Simulation summary

formula; space group; case; method; r2SCAN electron-phonon coupling constant λ including any spin-orbit correction
RuRh3; R-3m; spin-orbit: if heavy; linear response in r2SCAN; 0.47